{"compound": "Ca5Si2O8(O2)", "space_group": "P21/c", "method": "HSE06", "net moment [μB per atom]": 0.00}
{"compound": "K2MgS2", "space_group": "Ibam, orthorhombic", "method": "HSE06", "net moment [μB per atom]": 0.00}
{"compound": "BaFHgKSSe", "space_group": "Pmmn, orthorhombic", "method": "r2SCAN+rVV10", "net moment [μB per atom]": 0.00}
{"compound": "CdMg15O16", "space_group": "Im-3m, cubic", "method": "HSE06", "net moment [μB per atom]": 0.00}
{"compound": "KO2Sc", "space_group": "I-42d, tetragonal", "method": "HSE06", "net moment [μB per atom]": 0.00}
{"compound": "Ge2Li4MgSe6Te", "space_group": "Cc, monoclinic", "method": "r2SCAN", "net moment [μB per atom]": 0.00}
{"compound": "BaN2Si", "space_group": "R3, rhombohedral", "method": "r2SCAN", "net moment [μB per atom]": 0.00}
{"compound": "AlCsGeO4", "space_group": "Pna2_1, orthorhombic", "method": "r2SCAN", "net moment [μB per atom]": 0.00}